Simulation summary

crystal & space group & case & theory & remark & result & experimental value \\
\hline
rhombohedral ordered Hg$_{0.5}$Zn$_{0.5}$S$_{0.5}$Te$_{0.5}$ & R3m & neutral V$_\text{Hg}$, 28-atom simulation cell & PBE+D3 & - & theoretical widest gap near the Fermi level 0.358 eV; theoretical gap between filled and empty levels 0.000 eV & - \\
CaF2-type CoSi$_2$(111) slab & - & slab thickness = 18.4 Å & revPBE & - & density of states within about 0.2 eV of the Fermi level 0.474 states/eV per atom & - \\
monoclinic W$_5$Mo$_2$(110) slab & C2/m & slab thickness = 4.3 Å & MS2 & - & work function 4.6 eV & - \\
BaSrZrSnO6 & I4/mmm & - & WC & doubtful: it includes the strain energy of another functional's geometry & energy of mixing from Ba2ZrSnO6 and Sr2ZrSnO6 in the P4/mmm structure 2.334 meV/atom & - \\
rock-salt NbC(110) slab & Fm$\bar{3}$m & slab thickness = 11.0 Å & PBEsol & - & work function 4.0 eV & NbC (Fm-3m): work function 4.02 eV (298 K) \\
pyrite IrO$_2$ & - & Nb$_\text{Ir}$, sublattice concentration 1/8 & TPSS & doubtful: it includes the strain energy of another functional's geometry & substitution energy -5.3 eV & - \\
orthorhombic Sn$_2$SbS$_2$I$_3$ & Cmc2$_1$ & atomically thin sheet, 2L & LDA & - & ionization energy 5.3 eV & - \\
trigonal Cu$_3$InGa$_2$S$_3$Se$_3$ & P31m & - & PET-MAD-S 1.6 (machine-learned potential) & - & transverse speed of sound in a polycrystal 2.129 km/s; elastic Debye temperature 256.8 K & - \\
monoclinic ordered Hf$_{0.5}$Ti$_{0.5}$Si(110) slab & P2$_1$/m & slab thickness = 6.0 Å & r2SCAN & - & theoretical band gap 0.0 eV & - \\
monoclinic ZrSn$_2$S$_3$Se$_3$ & Cm & - & GLLB-SC & - & theoretical band gap 1.1 eV & - \\
ScGaAl2Se6 & R3 & neutral Ga-on-Al antisite (site 1 of 2), 40-atom cell, from the pure elements & PBEsol & - & defect formation energy 0.9 eV & - \\
GeBi2Te4 & - & neutral Bi vacancy (site 1 of 2) in a sheet, under +1% of biaxial strain in its plane, 28-atom cell & PBE & doubtful & work function 5.3 eV & - \\